Computed values

We ran r²SCAN+rVV10 on a tin-for-selenium substitution in 2H-WSe<sub>2</sub> [P6<sub>3</sub>/mmc] (remark: this charge state isn't settled) and found that its Bader charge of the Sn atom (defect charge 0) is 0.41 e.